Compound; Case; Theory; Remark; Quadrupole coupling C_Q of ²H [MHz]; Field-gradient asymmetry η
amorphous In-Ga-Zn oxide (In:Ga:Zn = 1:4:1); "H atom (neighbours Ga at 1.61 Å (which has 3 O), Ga at 2.05 Å (4 O); nearest O at 2.51 and 2.55 Å) at an O vacancy holding two H (charge +2; as one H on metal and a hydroxyl; the missing O was bonded to 2 Ga and 1 Zn; nearest metals Ga at 1.8 Å, Ga at 1.9 Å, Zn at 2.6 Å, Ga at 2.9 Å and Ga at 3.7 Å)"; LAK on r²SCAN geometries; "such values missed their lab check, which had only other elements; a learned potential made the glass"; 0.083; 0.04
amorphous In-Ga oxide (In:Ga = 1:2); "H atom (of a hydroxyl; nearest O at 0.979 and 2.08 Å; its O has Ga at 1.96 Å (which has 5 O), In at 2.18 Å (6 O), In at 2.60 Å (4 O)) at interstitial H (charge -1; as a hydroxyl; nearest metals Ga at 2.5 Å, In at 2.7 Å, Ga at 3.1 Å, In at 3.2 Å and Ga at 3.2 Å)"; HSE06 on r²SCAN geometries; "such values missed their lab check, which had only other elements; a learned potential made the glass; the structure isn't a minimum in HSE06; metals trap two of the electrons, and in HSE06 such forms are almost never as stable as charge +1; includes a lasting rearrangement of the glass"; 0.256; 0.06